{"formula": "CeRhIn5", "sg": "P4/mmm, No. 123", "case": "-3.6% biaxial strain in the (001) plane", "xc": "MACE-MPA-0 (machine-learned potential)", "energy relative to the unstrained structure [meV atom⁻¹]": 25.61, "average in-plane normal stress (+ tensile, − compressive) [GPa]": -5.020}